Cd3SeS2 (Imm2) | DD-r²SCANH with spin-orbit coupling | computed bandgap 2.2 eV
BaAgSeF (P4/nmm) | hybrid DFT (HSE06) | computed bandgap 2.3 eV